Calculated properties

formula & system & method & remark & initial-state ΔBE(O 1s) vs. the O mean in the defect-free film [eV] & initial-state contribution to the O 1s binding energy shift, referenced to the same atom with no defect present [eV] \\
\hline
amorphous-phase InGaZnO$_4$ & O atom (bonded to 1 In, 1 Ga and 1 Zn; 2.67 Å from the defect) at an O vacancy holding one H (charge -1; as H on metal; the missing O was bonded to 1 In, 1 Ga and 2 Zn; nearest metals Zn at 1.9 Å, Zn at 2.1 Å, In at 2.7 Å, Ga at 2.7 Å and Zn at 3.1 Å) & r2SCAN & not checked against measurements; a learned potential made the glass; metals trap two of the electrons, and in HSE06 such forms are almost never as stable as charge +1; without the cell's charged background, about 0.2 eV higher per unit of positive charge; with the core hole its sign may differ & -0.09 & -0.07 \\
amorphous In-Ga-Zn oxide (In:Ga:Zn = 1:1:2) & O atom (bonded to 2 In and 1 Zn; 3.02 Å from the defect) at interstitial H (charge +1; as a hydroxyl; nearest metals Ga at 2.3 Å, Zn at 2.4 Å, Zn at 2.5 Å, Zn at 2.6 Å and In at 3.1 Å) & r2SCAN & not checked against measurements; a learned potential made the glass; without the cell's charged background, about 0.2 eV higher per unit of positive charge; with the core hole its sign may differ & 0.07 & 0.01 \\